Simulation summary

DFT-r2SCAN predicts that an In atom (bonded to 5 O; 2.72 Å from the defect) at interstitial H (charge -1; as a hydroxyl; nearest metals Zn at 2.5 Å, In at 2.7 Å, In at 2.7 Å, Ga at 2.9 Å and Ga at 3.6 Å) in underdense amorphous InGaZnO₄ of density 4.75 g/cm³ (remark: such values missed their lab check, which had only other elements; a learned potential made the glass; it may ionize in a larger cell; metals trap two of the electrons, and in HSE06 such forms are almost never as stable as charge +1) has a quadrupole coupling C_Q of ¹¹⁵In of -313 MHz and a field-gradient asymmetry η of 0.39.
DFT (LDA) gives tetragonal (P42/nmc) ZrO2 with Ca on 3.12% of the cation sites and compensating vacancies on 1.56% of the O sites (clamped to the polar phase's (111) plane at -2% biaxial strain, in its own lowest orientation, one quasi-random Zr31CaO63 cell) (remark: not checked against measurements) a shortest edge of the pseudocubic cell of 5.022 Å, a middle edge of the pseudocubic cell of 5.023 Å and a longest edge of the pseudocubic cell of 5.101 Å.
HSE06-D3(BJ)//r²SCAN+rVV10 with a CCSD(T) cluster correction predicts that the etch step (*O)3SiH + HF(g) + H2O(g) → (*O)2SiHF + *OH + H2O(g) (HF breaking the Si-O back bond, with H2O as the proton's relay) on α-cristobalite SiO₂ cut along the (101) plane and hydroxylated to 4.9 Q³ Si–OH groups per nm² (cell area 1.63 nm²) (remark: not checked against measurements; a better way to the gas may need less) has a desorption energy of the gaseous product of 0.46 eV.
a mean-field microkinetic model on RPBE//rev-vdW-DF2 (worse than guessing on published processes) predicts that thermal ALD of Ru on Ru(0001) using (ethylbenzene)(1,3-cyclohexadiene)Ru(0) followed by O₃ (doses: 10 Pa for 2 s then 100 Pa for 10 s, with 5 s purges, PhEt: ethylbenzene, chd: 1,3-cyclohexadiene) (remark: this model missed its lab check; the model has no sink for the precursor's carbon, so any that stays limits growth; no growth of Ru, with solid RuO2 favoured; that may be false, as this functional puts deposition too far uphill) has a net Ru growth per cycle (100 °C) of 0.00 atoms/nm², a net Ru growth per cycle (200 °C) of 0.00 atoms/nm² and a net Ru growth per cycle (300 °C) of 0.00 atoms/nm².
HISS gives Ga on Si's site next to interstitial C in diamond cubic Si (space group Fd-3m) (net spin 0 μB at charge +1 and 1 μB at charge 0, in a metastable form at charge 0) (remark: it has rearranged away from the named sites) a mass-weighted displacement ΔQ between the charge states (+1/0) of 8.14 amu^½ Å and a largest displacement of an atom between the charge states (+1/0) of 0.93 Å.
r²SCAN ΔSCF on r²SCAN+rVV10 geometries gives a Cl atom (in BCl2; bonded to B; one of 2 alike) of reacted BCl3 (split into BCl2 (on N) and Cl (on Ga)) on clean (101̄0) surface of GaN (coverage 1.01 × 10¹⁴ cm⁻²) (remark: its lab check passed, but had no case like this; other products may be lower) a core-level Cl 2p3/2 binding energy (from the vacuum level of the adsorbate-free surface, calibrated to one measured line) of 205.68 eV.
DFT-r2SCAN predicts that the asymmetric Σ9 [11̄0] tilt boundary in face-centred cubic rhodium with boundary plane (5 5 11) in one grain and (1 1 13) in the other (remark: not checked against measurements; may depend on the cell's size) has a work of separation to the crystal's plain, relaxed faces of 4.15 J/m².
PBE0-D3(BJ) on r²SCAN+rVV10 geometries predicts that the reaction B-O + NH3 → B-NH2 + H-O of one molecule with one B-O bond in borophosphosilicate glass with three B and two P to 14 Si (modelled as Si28B6P4O75) (lowest found in a search over such bonds) (remark: barely checked against measurements; the glass is a bond-switching model; probably about 0.2 eV too low, to judge by coupled cluster on molecules) has a transition-state energy (relative to the free gas and the empty glass) of 0.12 eV.
r²SCAN+rVV10 predicts that the reaction Si-H + HF → Si-F + H2 of one molecule with one Si-H bond in silicon (amorphous, hydrogenated, 10 at.% H, cell formula H₁₂Si₁₀₈) (at one 1.5 Å bond picked as typical, with the attacked Si bonded to H at 1.50, Si at 2.30, Si at 2.30 and Si at 2.36 Å, and the leaving H to 1 Si, in the product) (remark: a learned potential made the glass) has a Bader charge of the attacked Si of 0.68 e and a Bader charge of the molecule's F of -0.88 e.
DFT-r2SCAN gives an In atom (bonded to 6 O; 3.88 Å from the defect) at an O vacancy holding one H (charge +1; as H on metal; the missing O was bonded to 1 In and 3 Zn; nearest metals Zn at 1.8 Å, In at 2.1 Å, Zn at 2.4 Å, Zn at 2.4 Å and In at 3.6 Å) in amorphous In-Ga-Zn oxide (In:Ga:Zn = 5:1:6) (remark: such values missed their lab check, which had only other elements; a learned potential made the glass) a quadrupole coupling C_Q of ¹¹⁵In of -158 MHz and a field-gradient asymmetry η of 0.71.
transition-state theory on ωB97M-V//r²SCAN+rVV10 gives (cyclopentadienyl)tris(dimethylamido)hafnium adsorbed on a full inhibitor layer of butylamine (bound by BuNH2 → C4H11N*; 1.7 per nm²), less one molecule per cell, on a-Si₃N₄ surface bearing 4.3 NH₂ groups and 4.3 NH groups per nm² (1.16 nm² slab cell, gas phase at 10 Pa) (remark: not checked against measurements; one patch of a glass that a learned potential made; the slab has a lower form; with estimated vibrations) a log10 of the equilibrium fractional coverage by the intact molecule, ignoring reactions (250 °C) of -3.5.
r²SCAN+rVV10//rev-vdW-DF2 gives MnP-type PdSi (space group Pnma, no. 62) (remark: counts from a falsely ferromagnetic state of an element) an energy of formation of -0.52 eV per atom. Experiment gives it a formation enthalpy of -54 kJ/mol, or -0.28 eV/atom.
r²SCAN+rVV10 gives a free-standing (101) film of 8 cation layers cut from polar orthorhombic (Pca21) HfO2 (polar axis c, with 3 H2O taken up on each face per 36 Å² cell) (remark: not checked against measurements; it may have no barrier to the lower form; only metastable) a mean bond length of O bound to 3 cations (at the polarization's negative face) of 2.09 Å, a mean Bader charge of O bound to 3 cations (at the polarization's negative face) of -1.31 e, a mean bond length of OH bound to 1 cation (at the polarization's negative face) of 2.06 Å, a mean Bader charge of OH bound to 1 cation (at the polarization's negative face) of -0.67 e, a mean bond length of OH bound to 2 cations (at the polarization's negative face) of 2.15 Å and a mean Bader charge of OH bound to 2 cations (at the polarization's negative face) of -0.68 e.
HSE06 on r²SCAN geometries predicts that an In atom (bonded to 5 O; 3.43 Å from the defect) at interstitial H (charge +1; as a hydroxyl; nearest metals Zn at 2.4 Å, Zn at 2.6 Å, Zn at 2.9 Å, In at 2.9 Å and In at 3.4 Å) in a-InGaZnO (In:Ga:Zn = 1:1:2) (remark: such values missed their lab check, which had only other elements; a learned potential made the glass) has a quadrupole coupling C_Q of ¹¹⁵In of 283 MHz.
PBEsol on r²SCAN geometries gives tungsten in place of an titanium atom in amorphous Ti₃₈B₂₅N₃₇ (averaged over the different sites) (remark: not checked against measurements; a learned potential made the glass) a substitution energy (against bulk W and bulk Ti) of 2.33 eV.
ωB97M-V//ωB97X-D3(BJ) predicts that gaseous Ir(thd)(CO) (name: carbonyl(2,2,6,6-tetramethyl-3,5-heptanedionato)iridium) (remark: not checked against measurements) has a vertical ionization energy of 7.36 eV, an adiabatic ionization energy of 7.19 eV, a vertical electron affinity of 1.04 eV, an adiabatic electron affinity of 1.63 eV and an anion vertical detachment energy of 2.25 eV.
ωB97M-V//ωB97X-D3(BJ) gives the gas-phase ion-pair formation e⁻ + NtBu → tBu⁻ + N⁺ + e⁻ (parent molecule: tert-butylnitrene) (remark: not checked against measurements) a thermochemical threshold energy at 0 K of 17.77 eV.
rev-vdW-DF2 predicts that an ordered monolayer of the amine C12H27N (R-NH2 → RNH2*, R = dodecyl) on bare (0001)-oriented α-Al₂O₃ substrate (1-molecule cell, 2.56 molecules/nm²) (remark: this kind of calculation missed its lab check) has a monolayer thickness (from the uncoated surface's top atom to the molecules', not counting H) of 8.6 Å.
r²SCAN + Boltzmann transport predicts that fcc Cu(100) roughened by a compact island of about half a monolayer of its own atoms (cell cross-section parallel to the surface: 102 Å²) (remark: this method missed its lab check) has a diffuseness 1 - p of electron scattering (share of drift momentum lost, 0 if specular) of 0.488 and an added resistivity times thickness per surface of a thick film of 5.56 μΩ cm nm.
DD-PBE0 predicts that self-trapped holes (a peroxide at charge +2) in amorphous In-Ga oxide (In:Ga = 2:1) (mean over sites at the top of the valence band) (remark: a learned potential made the glass; not checked against measurements, and a related check on crystals missed) has a transition level below conduction band (+2/0) of 1.63 eV and a transition level above valence band (+2/0) of 1.60 eV.
a collision-limit estimate on CCSD(T)//PBE0-D3(BJ) gives the gas-phase reaction ZnMe(OPh) → ZnMe + OPh (remark: not checked against measurements) a log10 of an upper bound on the high-pressure rate constant in s⁻¹ (200 °C) of -18.0, a log10 of an upper bound on the high-pressure rate constant in s⁻¹ (300 °C) of -11.7 and a log10 of an upper bound on the high-pressure rate constant in s⁻¹ (400 °C) of -7.2.
RPBE//rev-vdW-DF2 predicts that the reaction Mo((CH3)3CN)2* → Mo((CH3)3CN)* + (CH3)3CN* on Si-terminated tetragonal MoSi2(112) (remark: this method puts whole depositions too far uphill) has a reaction energy (each species adsorbed separately) of -0.35 eV.
harmonic transition-state theory on r²SCAN+rVV10//rev-vdW-DF2 predicts that the reaction Ni(tmeda)Cl2* → NiCl2* + tmeda* on Ni-terminated δ-Ni2Si(100) (axes b < a < c) (tmeda: tetramethylethylenediamine) (remark: the same calculation in rev-vdW-DF2 missed its lab check on barriers; may be bound too weakly, as this method favours another spin; the path may rise further; only an estimate, as no saddle converged) has a log10 of the forward rate constant in s⁻¹ (200 °C) of 13.0, a log10 of the forward rate constant in s⁻¹ (300 °C) of 13.1, a log10 of the forward rate constant in s⁻¹ (400 °C) of 13.1, a log10 of the backward rate constant in s⁻¹ (300 °C, per site at unit coverages) of -1.9 and a log10 of the reaction probability per collision from the gas (300 °C) of 0.0.
DFT-HSE06 predicts that one H trapped in an O vacancy in amorphous In₂O₃ (average over 4 sites with 3 In around the site) (remark: a learned potential made the glass; not checked against measurements; leaves out levels buried in the valence band; some of its traps are shallow in r2SCAN, and may ionise in a larger cell) has a filled Kohn-Sham defect level relative to the conduction band minimum (charge -1) of -0.32 eV.